DFT (r2SCAN) gives V2NiPt6 [No. 69] a resistivity–mean free path product along the worst axis of 15.6 ×10⁻¹⁶ Ω m² and a degree of transport spin polarisation of -27 %.

DFT (r2SCAN) predicts that Ti3BTe [No. 11] has a resistivity–mean free path product along the worst axis of 26.7 ×10⁻¹⁶ Ω m².